First-principles data

optB88-vdW//rev-vdW-DF2 run on NH2NH/Ru(0001) precovered with cod at a density of 1.3 nm⁻², 1.59 nm² cell, cod: 1,5-cyclooctadiene (remark: the same calculation in rev-vdW-DF2 missed its lab check on clean surfaces; the clean surface's cell may differ in width) finished: change in adsorption energy from the clean surface (positive if weaker) = 0.31 eV